First-principles data

FePt$_{2}$TaO$_{8}$ (space group No. 71), temperature: 300, mass of: Ta, mass: 121.8 by Boltzmann equation in the hybrid HSE06, with Ta's mass set to 121.8 => mean width of the phonons, as a share of their frequency, at 300 K by the Boltzmann equation in HSE06, with one element's mass changed 1.17 %, share of the lattice thermal conductivity that is tunnelling between modes at 300 K by the Boltzmann equation in HSE06, with one element's mass changed 1.29 %, share of the heat-carrying phonons' scattering that is by four-phonon collisions at 300 K by the Boltzmann equation in HSE06, with one element's mass changed 4.9 %, free path beyond which half of the heat is carried at 300 K by the Boltzmann equation in HSE06, with one element's mass changed 101.1 nm
Li$_{2}$NiGeO$_{4}$ (space group No. 12), temperature: 300, mass of: Li, mass: 63.5 by Boltzmann equation in the hybrid HSE06, with Li's mass set to 63.5 => mean width of the phonons, as a share of their frequency, at 300 K by the Boltzmann equation in HSE06, with one element's mass changed 2.67 %, share of the lattice thermal conductivity that is tunnelling between modes at 300 K by the Boltzmann equation in HSE06, with one element's mass changed 7.03 %, share of the heat-carrying phonons' scattering that is by four-phonon collisions at 300 K by the Boltzmann equation in HSE06, with one element's mass changed 19.2 %, free path beyond which half of the heat is carried at 300 K by the Boltzmann equation in HSE06, with one element's mass changed 5.5 nm
SrPbLa2Ni2Ru2O12 (space group R3), temperature: 300, mass of: Pb, mass: 87.6 by Boltzmann equation in the hybrid HSE06, with Pb's mass set to 87.6 => mean width of the phonons, as a share of their frequency, at 300 K by the Boltzmann equation in HSE06, with one element's mass changed 5.85 %, share of the lattice thermal conductivity that is tunnelling between modes at 300 K by the Boltzmann equation in HSE06, with one element's mass changed 50.59 %, share of the heat-carrying phonons' scattering that is by four-phonon collisions at 300 K by the Boltzmann equation in HSE06, with one element's mass changed 28.5 %, free path beyond which half of the heat is carried at 300 K by the Boltzmann equation in HSE06, with one element's mass changed 1.3 nm
CuAu$_{2}$O$_{4}$ (space group No. 88), temperature: 300, mass of: Au, mass: 63.5 by Boltzmann equation in the hybrid HSE06, with Au's mass set to 63.5 => mean width of the phonons, as a share of their frequency, at 300 K by the Boltzmann equation in HSE06, with one element's mass changed 0.94 %, share of the lattice thermal conductivity that is tunnelling between modes at 300 K by the Boltzmann equation in HSE06, with one element's mass changed 0.62 %, share of the heat-carrying phonons' scattering that is by four-phonon collisions at 300 K by the Boltzmann equation in HSE06, with one element's mass changed 7.8 %, free path beyond which half of the heat is carried at 300 K by the Boltzmann equation in HSE06, with one element's mass changed 73.4 nm